Simulation summary

rock-salt YP (Fm-3m); GGA-PBEsol; electron-phonon resistivity at 300 K: 19.5 μΩ·cm
rutile-type NiF2; r2SCAN+U; calculated minimum direct energy gap: 4.77 eV; vs measured: band gap = 9.0 eV
Tl2NiMnO6 (R-3); r2SCAN+U; average electron effective mass: 0.35 m0
HfSiTe4 (Cmc21); r²SCAN; average electron effective mass: 0.42 m0